Computed values

V in Pm3̄n
functional: OFR2
density of states within about 0.2 eV of the Fermi level: 1.244 states/eV per atom

Ta2Co7 in C2/m
functional: DFT-HSE06
magnetic moment: 1.3 μB per atom